Simulation summary

When an In_Si center in cubic RuSi in Pm-3m is calculated with RPBE on r2SCAN geometries (remark: not checked against measurements), the heat of solution of indium (references: bulk In and bulk Si) is 2.15 eV.
When wurtzite AlN with Mg on 4.17% of the cation sites and Ge on 4.17% of the cation sites (stress-free, one quasi-random Al44Mg2Ge2N48 cell, uniform polarization reversal through the layered hexagonal structure) is calculated with LDA (remark: the same calculation in r2SCAN+rVV10 missed its lab check; real films switch at far lower fields), the forward intrinsic coercive field (maximum-slope estimate from the switching path) is 28.8 MV/cm and the backward intrinsic coercive field (maximum-slope estimate from the switching path) is 28.8 MV/cm.
When the reaction Cu(iPr-amd)* → Cu* + iPr-amd* on Al-terminated θ-CuAl2(001) precovered with 5.5 C2H5 per nm² (1.83 nm² cell, iPr-amd: N,N'-diisopropylacetamidinate) is calculated with harmonic transition-state theory on optB88-vdW//rev-vdW-DF2 (remark: the same calculation in rev-vdW-DF2 missed its lab check on clean surfaces' barriers; the surface itself rearranges; the layer rearranges into a higher form than its reference, and a lower one may exist; an adsorbed state may be short-lived; may be too fast, as any rise to the separated fragments isn't counted), the log10 k_f(200 °C) in s⁻¹ is 1.6, the log10 k_f(300 °C) in s⁻¹ is 3.6 and the log10 k_f(400 °C) in s⁻¹ is 5.0.
When the metathesis reaction TiF4 + SiCl(CH3)3 → TiClF3 + SiF(CH3)3 in the gas phase is calculated with ωB97M-V//ωB97X-D3(BJ) (remark: not checked against measurements), the ΔH of reaction at 298 K is -9.9 kJ mol⁻¹, the reaction free energy ΔG at 100 °C and 1 bar is -14.6 kJ mol⁻¹, the reaction free energy ΔG at 200 °C and 1 bar is -15.7 kJ mol⁻¹, the reaction free energy ΔG at 300 °C and 1 bar is -16.9 kJ mol⁻¹ and the reaction free energy ΔG at 400 °C and 1 bar is -18.0 kJ mol⁻¹.
When wurtzite BeO with Zn on 33.3% of the cation sites (stress-free, one quasi-random Be32Zn16O48 cell, uniform polarization reversal through the layered hexagonal structure) is calculated with r2SCAN+rVV10 (remark: this method missed its lab check; real films switch at far lower fields), the forward intrinsic coercive field (maximum-slope estimate from the switching path) is 36.9 MV/cm and the backward intrinsic coercive field (maximum-slope estimate from the switching path) is 37.0 MV/cm.
When an O atom (bonded to 3 In and 1 Zn at 1.96 to 2.50 Å) in a-InGaZnO4 obtained at a quenching rate of 3 K ps⁻¹ (defect-free quenched configuration #6) is calculated with HSE06 on r2SCAN geometries (remark: such values missed their lab check; a learned potential made the glass), the electric quadrupole coupling constant C_Q of the O-17 nucleus is -2.82 MHz.
When solid Sc(thd)3 (molecular solid, space group C2/c, 4 f.u. per primitive cell, ordered approximation to the disordered crystal) is calculated with rev-vdW-DF2 (remark: this method missed its lab check on differences between like compounds; melting and decomposition are ignored; this method overstates metal-organics' vapor pressures, on average over tenfold; this functional's sublimation energies depend on the pseudopotentials), the log10(p_vap/Pa) at 25 °C is -6.5, the log10(p_vap/Pa) at 125 °C is 0.3, the log10(p_vap/Pa) at 175 °C is 2.5, the log10(p_vap/Pa) at 225 °C is 4.3 and the solid–vapour equilibrium temperature at 1 Torr is 439 K.
When a W_Al center in cubic ordered Ga0.875Al0.125As in F-43m (alloy with ordered site occupancies) is calculated with r2SCAN with HSE06 band edges (remark: such peaks were too low in GaN), the vertical emission energy for radiative hole capture by the 0 state is 0.89 eV.
When Rh on Ga's site in wurtzite GaN in P63mc (charge -1, spin 3/2, about C3v symmetry, nucleus: Ga with 4 N at 1.90 to 1.96 Å, 3.2 Å from the atom with the most spin, mean of 3 alike) is calculated with DD-PBE0 on HSE06 geometries, the C_Q(⁶⁹Ga) is -11.1 MHz and the Voronoi spin population of the atom is 0.007 electrons.
We ran LC-ωPBE-D3(BJ)/SMD//B3LYP-D4 on the aqueous oxidation of the Si-H bond of SiH(GeH3)2-H (a SiGe cluster model) by H2O2 with HCl (one-step oxidation by 1 molar preassociated etchant with 3 added explicit waters) (remark: this method missed its lab check) and found that its ΔG_RC relative to isolated reactants (T = 25 °C) is 30.6 kJ mol⁻¹, its transition-state Gibbs free energy relative to separated reactants, Si-O and H-O formation, Si-H and O-O cleavage and H transfer at 25 °C is 162.2 kJ mol⁻¹ and its G(product complex) − G(separated reactants) at 25 °C is -405.9 kJ mol⁻¹.
When a loss peak (mostly the symmetric N-H stretch of NH2 bonded to Si) in the infrared difference spectrum (after less before, reacting groups only, field normal to the surface, 20 cm-1 line width) of the step N-H* + SiMe3(NMe2) → N-SiMe3* + HNMe2 on amorphous Si3N4 with 4.3 NH2 and 4.3 NH per nm² (1.2 nm² cell) is calculated with r2SCAN+rVV10 (remark: not checked against measurements; one small patch, and a learned potential made the glass; the product may have lower forms), the I_IR lost per cell (one line of equal height) is 3.5 km/mol.
When the etch step (*O)SiF3 + HF(g) + NH3(g) → *OH + NH3(g) + SiF4(g) (HF breaking the last Si-O back bond, with NH3 as the proton's relay; once the site has reacted with 2 HF) on a-SiO2 surface, OH coverage 4.1 nm⁻² (site with one Si atom initially bonded to three F (1.57, 1.57, 1.57 Å) and one O (1.59 Å), 1.45 nm² surface cell) is calculated with r2SCAN+rVV10 (remark: this method missed its lab check on barriers; a higher saddle may lie on the way; a lower path may exist; one patch of a glass that a learned potential made; one site of one small amorphous model; the saddle covers only a later part of the step; the saddle covers only part of the step; the saddle may be that of another motion; the surface is metastable, as it has a lower form), the reverse activation barrier relative to the adsorbed products is 0.19 eV.